In2O3 (Ia-3) doped with zirconium to 4.8×10²⁰ cm⁻³ (1.56% of the indium sites), periodically repeated neutral dopants, site with 6 O neighbors and point symmetry 2, r2SCAN lattice constants of the pristine host, no SOC; LAK on r2SCAN geometries (remark: not checked against measurements; another form is close in energy, and other methods may prefer it); avg. energy of the Zr d level in the CB (vs. VBM): 5.28 eV; Zr d-band minimum in the conduction band (relative to EV): 4.89 eV; Zr d-level top in the CB (relative to VBM): 5.62 eV; electron occupancy of the resonant Zr d level in the CB: 0.0 %; weight on the Zr site of the Zr d level in the CB: 42 %